When a germanium atom occupying a silicon lattice site (Ge_Si) in 3C-SiC (charge-neutral) is calculated with HSE06 (partly with r2SCAN force constants) + T-matrix and Boltzmann transport (remark: the same calculation in r2SCAN missed its lab check; may not be converged in the phonon mesh), the lattice thermal conductivity at 300 K (1e17 defects/cm³) is 540 W/(m K), the lattice thermal conductivity at 300 K (1e18 defects/cm³) is 527 W/(m K), the lattice thermal conductivity at 300 K (1e19 defects/cm³) is 449 W/(m K), the lattice thermal conductivity at 300 K (1e20 defects/cm³) is 271 W/(m K) and the lattice thermal conductivity at 300 K (1e21 defects/cm³) is 119 W/(m K).
We ran HSE06 (partly with r2SCAN force constants) + T-matrix and Boltzmann transport on a hydrogen atom occupying an oxygen lattice site (H_O) in rhombohedral ZnInGaO4 (R3m, rhombohedral) (ordered cell, site: O (nearest neighbors 1 Ga, 3 Zn), charge state: +1, defect conc.: 1e20 cm^-3, carrier scattering excluded, directional avg.) (remark: the same calculation in r2SCAN missed its lab check on dopants that give free carriers; the defect's scattering is probably a little low; the real, disordered material conducts heat much less well) and found that its lattice thermal conductivity at 300 K (with only the defect's force-constant change) is 20.7 W/(m K).
When a cobalt atom occupying an indium lattice site (Co_In) in zinc-blende InP (F-43m, cubic) (defect charge -1, spin moment 3 μ_B, phonon-electron scattering not included) is calculated with r2SCAN + T-matrix and Boltzmann transport (remark: this method missed its lab check on dopants that give free carriers; the defect's scattering is probably a little low; leaves out scattering by the defect's spin or reorientation), the lattice thermal conductivity at 300 K (1e17 defects/cm³) is 64.1 W/(m K), the lattice thermal conductivity at 300 K (1e18 defects/cm³) is 63.4 W/(m K), the lattice thermal conductivity at 300 K (1e19 defects/cm³) is 57.8 W/(m K), the lattice thermal conductivity at 300 K (1e20 defects/cm³) is 36.0 W/(m K) and the lattice thermal conductivity at 300 K (1e21 defects/cm³) is 15.3 W/(m K).
We ran PBEsol (partly with r2SCAN force constants) + T-matrix and Boltzmann transport on substitutional cerium (Ce_C) in diamond (C) (charge state +2, free-carrier scattering neglected, defect concentration 1 × 10²⁰ cm⁻³) (remark: the same calculation in r2SCAN missed its lab check on dopants that give free carriers; from a small supercell, whose images affect the defect strongly) and found that its lattice thermal conductivity at 300 K (free paths limited by boundaries to 20 nm) is 58.8 W/(m K), its lattice thermal conductivity at 300 K (free paths limited by boundaries to 100 nm) is 142 W/(m K) and its lattice thermal conductivity at 300 K (free paths limited by boundaries to 1000 nm) is 234 W/(m K).